First-principles data

| compound | space group | case | method | remark | result |
|---|---|---|---|---|---|
| C at an interstitial site near the interface of nitrided SiO₂ on 4H-SiC(11-20) | - | 4H-SiC, 7.3 Å in from interface 2, coordinated by 1 C and 2 Si when charged +2 and by 1 C and 3 Si when charged -2 | HSE06 | one site in one model; this method missed its lab check | Et − Ev (-1/-2), 4H-SiC 2.85 eV; EC − E(-1/-2) for 4H-SiC 0.28 eV; (-1/-2) charge transition level above the a-SiO₂ VBM 5.45 eV; depth of the (-1/-2) defect level below the conduction band edge of amorphous SiO₂ 2.02 eV |
| CrF₃(01-12) at its fivefold site | - | reaction Cr* + 3 F* + 2 Hacac(g) → Cr vacancy + CrF(acac)2(g) + 2 HF(g) at a top Cr atom (originally bonded to 5 F), periodic surface cell, 1.27 nm² in area | RPBE//r2SCAN+rVV10 | r2SCAN+rVV10 missed its lab check on which materials etch; includes a rearrangement of the surface | overall ΔE per removed atom 2.41 eV |
| gaseous MoCl2Br | - | name: bromodichloromolybdenum | binary-encounter-Bethe (BEB) theory on G0W0 levels//ωB97X-D3(BJ) | not checked against measurements | total electron ionization (EI) cross-section maximum 16.1 Å²; electron energy at the peak of the ionisation cross section 66 eV |
| a-HfO₂, initially bare, after adding HF at 0.8 nm⁻² | - | recoil ejection of HfF from the surface, one run with HfF recoiling as a unit at an initial 27.29 eV along the outward normal, bound to the surface by 5 Hf–O bonds, its Hf starting 2.00 Å below the uppermost atom, 1.19 nm² supercell at 0 K | r2SCAN molecular dynamics | a learned potential made the glass | change in potential energy ΔU at t = 220.3 fs 17.24 eV; change in potential energy ΔU at t = 245.8 fs 17.12 eV; change in potential energy ΔU at t = 272.8 fs 17.49 eV |
| B-Nb2O5 | C2/c | interstitial K | r2SCAN | - | Bader charge on K for defect charge state q = +1 0.77 e |
| zinc-blende CdTe | F-43m | In on Cd's site next to a vacancy of Te, charge +1, atom: Te with 3 Cd at 2.81 to 2.84 Å and 1 In at 3.11 Å, 3.1 Å from the defect | HSE06 ΔSCF on r2SCAN geometries | such values missed their lab check, which had only other elements | Te 3d BE shift vs. pristine crystal 0.02 eV |
| Ni atom dissolved interstitially in amorphous Hf₂Si₂O₅N₂ | - | mean over the most stable site of each cell | r2SCAN | not checked against measurements; a learned potential made the glass | (+1/+2) CTL above the VBM 1.57 eV; (0/+1) CTL above the VBM 1.72 eV; (-1/0) CTL above the VBM 2.95 eV |
| gas-phase abstraction pathway from GaF₃ + SiCl₃ to GaF₂ + SiCl₃F | - | - | ωB97X-D3(BJ) | - | activation entropy ΔS‡ at 298 K and 1 bar for the doublet pathway from isolated reactants -160.1 J/(mol K); ΔZPE‡ (doublet, relative to separated reactants) 2.1 kJ/mol |
| α-cristobalite SiO2(101) with 4.9 single silanols per nm² | - | band of the skeletal bend at CH bonded to two C and Ru (2 modes per cell) at the reacting site after the step O-H* + RuCpEt(CO)2 → O-Ru(C5H5)(CO)2* + C2H6, 1.6 nm² cell | PBEsol | not checked against measurements; the product may have lower forms | IR intensity per cell with the field normal to the surface 14 km/mol |
| cleavage of the Ta–O bond by aqueous HF₂⁻ in the TaO(OH)₂-OTaO(OH)₂ cluster model of Ta₂O₅ | - | 1 further explicit water, etchant at 1 M, pathway in which the metal is attacked first by the new group | r2SCAN-D4/SMD//B3LYP-D4 | this method missed its lab check; includes the metal's uptake of water; the metal may hold too few waters; with so few waters the separated reactants lie too high, so the etchant seems too reactive; forms with a further bridge, which can be much lower, were left out | ΔGRC relative to isolated reactants (T = 25 °C) -23.1 kJ/mol; G_rel of the 1st TS (forming Ta–F bond, 25 °C, zero at separated reactants) -18.5 kJ/mol; relative free energy ΔG of IM1 at 25 °C (bond still intact, new ligand other than water at the metal centre, separated reactants taken as zero) -85.2 kJ/mol; relative Gibbs energy of TS2 (Ta-F formation and H transfer, 25 °C, separated reactants = 0) -60.8 kJ/mol; free energy of intermediate 2, with the bond unbroken and a new non-aqua ligand on the metal centre, relative to the isolated reactants at 25 °C -128.9 kJ/mol; Gibbs free energy of TS3 (Ta-O bond cleavage) relative to the separated reactants at 25 °C -70.8 kJ/mol |
| 4H-SiC | #186 | complex of vanadium replacing Si and a vacant Si site, at the h site of Si and the k site of Si, spin moment 1 μB in charge state -2 and 0 μB in charge state -3 | HISS | the spin is unsure; a lower electronic state was found; may be a broken-symmetry spin state; such values missed their lab check | vertical emission energy for radiative electron capture at charge state -2 0.58 eV; vertical photoionization energy for electron emission from charge state -3 1.31 eV; vertical PL energy, valence band hole captured by the defect at q = -3 2.37 eV; vertical hole photoionization energy of the defect in charge state -2 3.10 eV |
| cleavage of cyclo[C(CH₃)(SiH)CHCHCHCH]* to cyclo[C(CH₃)(Si)CHCHCHCH]* + H* on HfSi(210), Si termination, with axis lengths b < c < a | - | - | harmonic transition-state theory on RPBE//rev-vdW-DF2 | - | log10 of the forward rate coefficient in s⁻¹ at 200 °C 7.3; log10 of the forward rate coefficient in s⁻¹ at 300 °C 8.4; log10 of the forward rate coefficient in s⁻¹ at 400 °C 9.2; log10 of the reverse rate coefficient in s⁻¹ per surface site at 300 °C, for unit coverages of the reacting species 10.9 |
| aqueous cleavage of the Si-Sb bond of SiF3-SbH2 (a cluster model of antimony-doped silicon) by F⁻ | - | 3 additional explicit H₂O, etchant at 1 mol L⁻¹, associative reaction path | DLPNO-CCSD(T)/CBS//B3LYP-D4 plus ωB97M-V/SMD solvation | this method missed its lab check | G_rel of the 4th TS (H transfer, 25 °C, zero at separated reactants) -5.1 kJ/mol; G(product complex) − G(separated reactants) at 25 °C -101.5 kJ/mol |
| CH₃CH₂C* → CH₃CHC* + H* on Al/Cu-terminated θ-CuAl₂(101) | - | - | harmonic transition-state theory on rev-vdW-DF2 | this method missed its lab check on barriers | log10 of the forward rate coefficient in s⁻¹ at 200 °C 3.6; log10 of the forward rate coefficient in s⁻¹ at 300 °C 5.2; log10 of the forward rate coefficient in s⁻¹ at 400 °C 6.3; log10 of the reverse rate coefficient in s⁻¹ per surface site at 300 °C, for unit coverages of the reacting species 4.2 |
| rhombohedral LaAlO₃ | #167 | (N_{O} + Va_{La}) complex, charge +2, atom: Al with 5 O at 1.77 to 1.89 Å, 2.1 Å from the defect | HSE06 ΔSCF on r2SCAN geometries | such values missed their lab check, which had only other elements | Al 2p BE shift vs. pristine crystal 0.35 eV |
| V_O+NH near the interface of amorphous HfO₂ on amorphous SiO₂ | - | in the amorphous SiO₂, 5.5 Å away from interface 1 | r2SCAN | one site in one model; shallow levels aren't counted | equilibrium charge state for EF = E_VBM of a-HfO₂ 1 e; thermodynamically stable charge state for EF at the a-HfO₂ CBM 0.00 e |
| the reaction CH3N(CH2)CH2CH2N* → CH2N(CH2)CH2CH2N* + H* on Co/Si-terminated CoSi2(110) | - | - | rev-vdW-DF2 | - | C-H bond length in the transition state (breaking bond) 1.55 angstrom; magnitude of the TS imaginary frequency with the slab atoms held fixed 962 1/cm; net QTAIM charge on the adsorbate in the transition state -2.40 e; ZPE(TS) − ZPE(reactant state) -0.17 eV |
| Ni(iPr-amd)2 adsorbed on Al/Ni-terminated NiAl(110) precovered with 0.6 iPr-amd per nm² | - | 1.64 nm² cell, iPr-amd: N,N'-diisopropylacetamidinate | optB88-vdW//rev-vdW-DF2 | the same calculation in rev-vdW-DF2 missed its lab check on clean surfaces; the layer rearranges into a higher form than its reference, and a lower one may exist | binding energy to the surface (negative if bound) -2.10 eV; change in adsorption energy relative to the clean surface (positive = weaker binding) 0.27 eV |
| perovskite BaTiO3 with 4 La for Ba and 4 Sc for Ti in 8 formula units | - | one quasi-random cell, stress-free, space group Cc, pseudocubic axes a ≤ b ≤ c | PBEsol | the same calculation in r2SCAN+rVV10 missed its lab check; the cell is polar, so this may be a frozen ferroelectric's response | soft-mode frequency ωs in the a direction 61 1/cm; soft-mode frequency (E ∥ b) 61 1/cm; soft-mode frequency along the c axis 73 1/cm; relative weight of the soft mode in the phonon part of the permittivity (E ∥ a) 0.11; soft-mode fraction of the ionic dielectric tensor component ε_ion,bb 0.11; fraction of the c-axis ionic permittivity due to the soft mode 0.22 |
| gas-phase Hhfac-elimination reaction Ir(hfac)(CO)₂ + N₂H₄ → Ir(NH₂NH)(CO)₂ + Hhfac | - | Hhfac: hexafluoroacetylacetone (enol), hfac: hexafluoroacetylacetonate | ωB97M-V//ωB97X-D3(BJ) | this method missed its lab check on transition metals' reaction enthalpies | ΔrH(298 K) 80.0 kJ/mol; free enthalpy of reaction ΔrG at 100 °C and 1 bar 68.7 kJ/mol; free enthalpy of reaction ΔrG at 200 °C and 1 bar 65.1 kJ/mol; free enthalpy of reaction ΔrG at 300 °C and 1 bar 61.3 kJ/mol; free enthalpy of reaction ΔrG at 400 °C and 1 bar 57.4 kJ/mol |
| Au occupying a lattice site of Si with additional H near the interface between a film of SiO₂ and its Si(001) substrate | - | depth in Si = 3.6 Å, relative to interface 1 | HSE06 | one site in one model; not checked against measurements | energy of the passivation reaction with respect to free H₂ molecules, for a Fermi level at the center of the Si bandgap (negative values exothermic) -0.13 eV |
| amorphous In-Zn oxide (In:Zn = 1:2) | - | O atom (bonded to 2 In and 2 Zn; 3.04 Å from the defect) at an O vacancy with one H 2.9 Å away (charge -1; as H on metal; the missing O was bonded to 1 In and 3 Zn; the metals nearest to the vacant site are Zn at 1.5 Å, Zn at 1.6 Å, Zn at 1.9 Å, In at 2.7 Å and In at 2.9 Å) | HSE06 on r2SCAN geometries | such values missed their lab check; a learned potential made the glass; metals trap two of the electrons, and in HSE06 such forms are almost never as stable as charge +1 | NQCC C_Q for ¹⁷O -4.08 MHz |
| Ge(100)-p(2×2) (clean, buckled dimers) | - | surface Ge atom (bonded to 3 Ge, and to N of the adsorbate; 0.4 Å below the adsorbate-free surface's top heavy atom) beside the adsorbed product of the step SiH2(NEt2)2 → SiH2(NEt2)* + NEt2*, at a coverage of 0.78/nm² | PBEsol ΔSCF on r2SCAN+rVV10 geometries | its lab check passed, but had no case like this; a 3p hole stands in for the 3d one; the product may have lower forms | Ge 3d5/2 core ionization energy (relative to the vacuum level of the surface with no adsorbate, calibrated using one experimental peak) 34.10 eV; Ge 3d5/2 relative binding energy (substrate line set to zero) 0.27 eV |
| GaAs | F-43m | Ga vacancy at the perfect screw dislocation, Burgers vector 1/2⟨110⟩, line along ⟨110⟩, core structure: glide set, reconstructed with a double period, one defect per 16.0 Å of line | r2SCAN | this method missed its lab check in Si; may include the metastable core's own relaxation | segregation energy from the bulk (charge state -2) to the dislocation core (charge state -1), Fermi level at mid-gap, sign chosen so that positive means attraction 1.74 eV; binding energy to the dislocation in charge state +1 (positive = attractive) 2.03 eV; binding energy to the dislocation in charge state 0 (positive = attractive) 1.95 eV; binding energy to the dislocation in charge state -1 (positive = attractive) 1.92 eV; binding energy to the dislocation in charge state -2 (positive = attractive) 1.34 eV; binding energy to the dislocation in charge state -3 (positive = attractive) 0.92 eV |
| SiO₂ on polar-face Al₀.₂₅Ga₀.₇₅N | - | N atom (bonded to 1 H at 1.02 Å and 3 Ga at 1.92 to 1.93 Å; 0.5 Å from the defect's centre; 0.9 Å into the Al0.25Ga0.75N from the interface at the N face (000-1) of Al0.25Ga0.75N) at an N dangling bond (backed by three Ga) with added H (charge +1; spin moment 1 μB; 0.4 Å into the Al0.25Ga0.75N from the interface at the N face (000-1) of Al0.25Ga0.75N) in a stack | HSE06 ΔSCF | atoms' shifts narrowly missed their lab check; one small model of the interface; the mean of any spin-split line; its carriers may lie in a trap of the stack's own | N 1s core-level shift relative to the mean binding energy inside defect-free Al₀.₂₅Ga₀.₇₅N 1.31 eV |
| bare Co(0001) | - | reaction MoCl5 → MoCl4* + Cl* (dissociative adsorption), 0.84 nm² cell | r2SCAN+rVV10 | this method missed its lab check on barriers; a higher saddle may lie on the way; a lower path may exist; the saddle covers only a later part of the step; the saddle covers only part of the step; the saddle may be that of another motion | Ea,rev 0.29 eV |
| zinc-blende GaP | F-43m | Si on Ga's site next to Te on P's site, charge 0, C3v symmetry, atom: the defect's Si, with 3 P as neighbours | r2SCAN | - | on-site force constant along the stiffest axis (all other atoms fixed) 13.3 eV/Å²; middle eigenvalue of the on-site force-constant matrix with all other atoms held fixed 13.2 eV/Å²; self-force constant along the softest principal axis with the rest of the lattice frozen 4.88 eV/Å² |
| hydroxylated hexagonal La2O3(0001), with 10.0 OH per nm² | - | adsorbed product of the step O-H* + WF6 → O-WF5* + HF, coverage 0.83 per nm² | r2SCAN on r2SCAN+rVV10 geometries | one of several forms of this termination; the surface is metastable, as it has a lower form; the product may have lower forms | ΔVL on adsorption with respect to the adsorbate-free substrate 1.67 eV |
| gaseous Y(OH)(OiPr)2 | - | name: hydroxodiisopropoxoyttrium | binary-encounter-Bethe (BEB) theory on G0W0 levels//ωB97X-D3(BJ) | not checked against measurements | total electron ionization (EI) cross-section maximum 28.5 Å²; electron energy at the peak of the ionisation cross section 78 eV |
| BH₂ adsorbed on N(CH₃)₂-precovered Mo(110) with 2.7 N(CH₃)₂ per nm² | - | slab area 1.12 × 10⁻¹⁴ cm² per cell | RPBE//rev-vdW-DF2 | the same calculation in rev-vdW-DF2 missed its lab check on clean surfaces | formation energy relative to BH₃(g) and H₂(g) -2.06 eV; change in adsorption energy relative to the clean surface (positive = weaker binding) -0.01 eV |
| WSe₂, 6 layers, stacked AbA BcB CaC BcB AbA BcB | - | site letters run upward through the stack, cations lowercase and anions uppercase | HSE06-D3(BJ) on r2SCAN+rVV10 geometries | not checked against measurements | change in electrostatic potential from the bottom vacuum to the top vacuum -46.2 mV; vertical 2D polarization (up is positive) -0.409 pC/m |
| interstitial Ge in a-Si:H with 10 at.% H | - | EF = Eg/2 above the VBM | PBEsol on r2SCAN geometries | not checked against measurements; a learned potential made the glass; no lower charge was tried | ground-state charge state 0.00 e |